Computed values

Formula, System, Functional, Remark, Shortest bond from adsorbate Mo to surface Mo [Å], Nearest-neighbour C_ads–Mo_surf distance [Å], Nearest-neighbour O_ads–Mo_surf distance [Å], Nearest-neighbour N_ads–Mo_surf distance [Å], Longest molybdenum-carbon bond length in the adsorbate [Å], Longest carbon-carbon bond length in the adsorbate [Å]
MoCp(CO)2(NO) adsorbed on Mo(321) precovered with 10.8 H per nm², 1.67 nm² cell, rev-vdW-DF2, an adsorbed state may be short-lived, 2.93, 2.12, 2.12, 2.04, 2.35, 1.43